aluminum bismuth sulfide AlBiS2 (R-3m), (11-20) face, 10.5 Å thick film; DFT-HSE06 (remark: doubtful: it includes the strain energy of another functional's geometry); specific surface energy 0.4 J m⁻²
vanadium molybdenum phosphide VMoP2 (P-3m1), (10-10) face, 5.4 Å thick film; DFT-PBEsol; workfunction 4.8 eV
GaGe2Sb (I-42d); HSEsol; D(E) averaged from about 0.4 eV below to about 0.4 eV above EF 0.024 states/eV per atom
YSc2Rh3 (P4/mmm), neutral Rh-on-Y antisite, 24-atom cell; DFT-r2SCAN; D(E) averaged from about 0.4 eV below to about 0.4 eV above EF 0.538 states/eV per atom
Pd2In3 (P-3m1), Be substituting for Pd, 1 in 18; mBEEF; D(E) averaged from about 0.4 eV below to about 0.4 eV above EF 0.241 states/eV per atom
intermetallic Ca4YIn5 (P4/mmm), (110) face, 8.0 Å thick film; DFT-r2SCAN; mean nearest-neighbour (NN) spacing 3.269 Å; shortest interatomic distance d_min 3.200 Å
Mo3VS5Se3 (P3m1); r2SCAN+D3(BJ); D(E) averaged from about 0.4 eV below to about 0.4 eV above EF 0.103 states/eV per atom; spin polarization around the Fermi energy -45.73 %; highest spin magnetic moment among all atomic sites 0.955 Bohr magnetons
magnesium scandium gallium oxide Mg2Sc3GaO8 (Cm), N at the O position (N_O) (site 5 of 8), 1 out of 16; r2SCAN+D3(BJ)-ATM; total magnetic moment per cell 1 Bohr magnetons; highest spin magnetic moment among all atomic sites 0.689 Bohr magnetons
In2Al3P4Sb (Cm), (010) face, 4.1 Å thick film; DFT-PBEsol; specific surface energy 0.6 J m⁻²
Nb4Cr4CN3 (Amm2), neutral native C interstitial (C_i), cell size N_atoms = 24; DFT-PBEsol; D(E) averaged from about 0.4 eV below to about 0.4 eV above EF 0.413 states/eV per atom
Mo2P3As (Cm), (010) face, 9.4 Å thick film; DFT-PBEsol; specific surface energy 2.4 J m⁻²
Cd2HgSSe2 (P3m1), (11-20) face, 6.4 Å thick film; vdW-DF-cx (remark: doubtful: it includes the strain energy of another functional's geometry); specific surface energy 0.4 J m⁻²